DFT results

An In atom (bonded to 6 O; to 5 O without the defect; 3.36 Å from the defect) at an O vacancy (charge +2; the missing O was bonded to 1 In, 1 Ga and 1 Zn; nearest metals Zn at 2.0 Å, Ga at 2.3 Å, In at 2.5 Å, Ga at 3.1 Å and Ga at 3.3 Å) in InGaZnO4 (amorphous) was studied in r²SCAN (remark: not checked against measurements; a learned potential made the glass; without the cell's charged background, about 0.2 eV higher per unit of positive charge; with the core hole its sign may differ), where its initial-state In 1s binding-energy shift (relative to its element's mean in the defect-free film) equals -0.33 eV and its initial-state In 1s binding-energy shift (relative to the same atom without the defect) equals -0.06 eV.